Calculated properties

| Formula | System | Functional | Remark | Highest occupied level of the slab's upper half (relative to vacuum) [eV] | Lowest unoccupied level of the slab's upper half (relative to vacuum) [eV] |
|---|---|---|---|---|---|
| (10-10) face of β-Si3N4, initially adsorbate-free, following HF uptake of 1.5 molecules/nm² | A = 1.32 nm² per surface cell | HSE06//r²SCAN+rVV10 | a rebuilt layer, which a real surface needn't reach | -6.04 | -2.81 |
| rearranged F-containing amorphous Al2O3 after adsorption of 3.6 HF/nm² | A = 1.11 nm² per surface cell | HSE06//r²SCAN+rVV10 | a rebuilt layer, which a real surface needn't reach; one patch of a glass that a learned potential made | -9.23 | -2.89 |
| bare (110) facet of GaAs | A = 1.35 nm² per surface cell | r²SCAN+rVV10 | - | -5.17 | -4.08 |
| AlN(10-10), with one NH2 on each top Al and one H on each top N, after adsorbing 1.1 HCl per nm² | 0.93 nm² cell | HSE06//r²SCAN+rVV10 | - | -6.42 | -1.55 |
| hydroxylated β-Ga2O3(010) surface (5.8 terminal OH nm⁻², 5.8 bridging OH nm⁻²) after substitution of Br for 5.8 OH nm⁻² | A = 1.37 nm² per surface cell | HSE06//r²SCAN+rVV10 | - | -7.57 | -4.19 |
| hydroxylated monoclinic ZrO2(-111) with a bridging OH coverage of 4.5 per nm², in which 0.8 OH per nm² have been replaced by Cl | A = 1.33 nm² per surface cell | HSE06//r²SCAN+rVV10 | - | -7.41 | -2.04 |
| a rearranged form of amorphous InGaZnO4 with OH, after adsorbing 6.9 HF per nm² | 1.16 nm² cell | HSE06//r²SCAN+rVV10 | a rebuilt layer, which a real surface needn't reach; one patch of a glass that a learned potential made | -7.95 | -4.36 |
| initially bare rutile TiO2(110), after adsorbing 1.7 HF per nm² | 1.15 nm² cell | HSE06//r²SCAN+rVV10 | a rebuilt layer, which a real surface needn't reach; sensitive to the slab's thickness | -8.69 | -4.81 |
| initially bare bixbyite In2O3(111), after replacing 10.1 O per nm² by S | A = 1.78 nm² per surface cell | HSE06//r²SCAN+rVV10 | a rebuilt layer, which a real surface needn't reach | -7.07 | -4.35 |
| Si(110) with top-site H termination (one H per top Si atom) and 0.8 F per nm² substituted for H | A = 1.25 nm² per surface cell | r²SCAN+rVV10 | this method missed its lab check on level shifts | -4.96 | -3.73 |
| initially bare amorphous HfO2, after adsorbing 2.5 HF per nm² | 1.20 nm² cell | HSE06//r²SCAN+rVV10 | a rebuilt layer, which a real surface needn't reach; one patch of a glass that a learned potential made | -7.05 | -1.65 |
| Si0.5Ge0.5(100)-(2×1) with one H on each dimer atom, after exchanging 0.8 H per nm² for F | A = 1.23 nm² per surface cell | r²SCAN+rVV10 | one random arrangement of the alloy; this method missed its lab check on level shifts | -5.21 | -3.79 |
| initially bare rutile SnO2(110), after replacing 3.1 O per nm² by 2 Cl each | 1.29 nm² cell | r²SCAN+rVV10 | sensitive to the slab's thickness | -7.90 | -6.00 |
| GaN(0001) with every outermost Ga singly capped (OH:H2O = 3:1), following OH → Br ligand exchange at 1.0 nm⁻² | A = 1.05 nm² per surface cell | HSE06//r²SCAN+rVV10 | the polar slab has an unscreened field; the starting surface has a lower form | -7.25 | -3.04 |
| rearranged F-containing amorphous SiO2 after adsorption of 2.8 HF/nm² | A = 1.45 nm² per surface cell | HSE06//r²SCAN+rVV10 | a rebuilt layer, which a real surface needn't reach; one patch of a glass that a learned potential made | -9.33 | -1.78 |
| reconstructed, F-bearing fluorinated wurtzite ZnO(10-10) surface with 3.0 HF/nm² adsorbed | A = 1.34 nm² per surface cell | HSE06//r²SCAN+rVV10 | a rebuilt layer, which a real surface needn't reach | -8.08 | -4.80 |